1. C₁₀H₈Cl₂O₄ (space group P1̄): r2SCAN+rVV10 effective electron mass at 13° to the [110] direction 4.5 m0, effective electron mass at 9° to the [11̄0] direction 32 m0
2. C₁₈H₂₆N₄O₁₀S₂ (space group P1̄): r2SCAN+rVV10 hole effective mass along c 4.2 m0, hole effective mass at 9° from the a axis 24 m0